{"compound": "Rb2TaF7", "space_group": "Pmmn, orthorhombic", "method": "r2SCAN", "volume [Å³ per atom]": 18}